Computed values

At the rev-vdW-DF2 level, the band of the symmetric C-H stretch of CH3 bonded to Hf (one mode per cell) at the reacting site after the step O-H* + Hf(MeCp)2Me(OMe) → O-Hf(MeCp)Me(OMe)* + MeCpH on Q³ α-cristobalite SiO2(101) surface (4.9 SiOH nm⁻²) (1.6 nm² supercell) (remark: the product may have lower forms) shows a bond length averaged over the stretching bonds of 1.105 Å.